formula; symmetry; case; method; remark; result
HfZrNb2N4; Pmmm; -; MACE-MPA-0 (machine-learned potential); -; volume 11.5 Å³ per atom
Ti2PbBaO6; P4mm, #99; -; WC; -; calculated band gap 1.75 eV
AlAuC2O6; R-3, #148; -; MACE-MPA-0 (machine-learned potential); doubtful: it relaxed to a cell whose proportions differ from the given one's by over 8%; "elastic constant C11 196.6 GPa; elastic constant C12 87.21 GPa; elastic constant C13 72.17 GPa; elastic constant C33 82.78 GPa; elastic constant C44 -8.32 GPa"
Cd2CaAs2; P-3m1, #164; biaxial ε_∥ = -1.5%, (0001) plane; SevenNet-0 (machine-learned potential); -; "energy relative to the unstrained cell 2.963 meV/atom; mean in-plane stress, positive in tension -1.264 GPa"
MnCaSb2; I4/mmm, #139; -; LDA; not the ground state; net moment 0.83 μB per atom
AuInO; Cmme, #67; -; SevenNet-l3i5 (machine-learned potential); doubtful: it relaxed to a cell whose proportions differ from the given one's by over 8%; volume 19.2 Å³ per atom
CdSiN2; P3m1, #156; under an applied pressure of 3 GPa; PBE; -; volume 12.2 Å³ per atom
SnRuSr2O6; C2/m, #12; -; LDA; -; "density of states within about 0.2 eV of the Fermi level 0.486 states/eV per atom; spin polarisation near the Fermi level -95.00 %; largest spin moment on one atom 1.306 μB"
InGa2AlAs4; Cm; -; r2SCAN; -; volume 24.2 Å³ per atom
AlB3N2P2; P3m1, #156; -; LDA; -; hole mass (harmonic mean over directions) 1.119 m_e
lead metastannate; I4/m, #87; biaxial ε_∥ = -1%, (001) plane; PBEsol; -; strain normal to the (001) plane 0.710 %
Mo4SSe7; Cm, #8; biaxial ε_∥ = +2.4%, (100) plane; PBE+D3(BJ); -; "longest distance from Mo to its first shell of neighbours 2.554 Å; strain normal to the (100) plane -0.944 %"
SnNiAg2; Pm, #6; biaxial ε_∥ = +2.25%, (001) plane; LDA; -; density of states within about 0.2 eV of the Fermi level 0.418 states/eV per atom
In2CS; R3m, #160; -; PET-MAD-S 1.6 (machine-learned potential); -; "shear modulus (Hill average) 31.62 GPa; Young's modulus (Hill average) 82.88 GPa; elastic constant C11 142.2 GPa; elastic constant C12 51.74 GPa; elastic constant C13 36.09 GPa; elastic constant C33 127.2 GPa"
AlKGeO4; P31c, #159; with the lattice vectors of KAlSiO4; rSCAN; -; calculated smallest direct gap 4.508 eV
VCdAgO4; Pnma, #62; -; PBE; -; longest distance from O to its first shell of neighbours 1.790 Å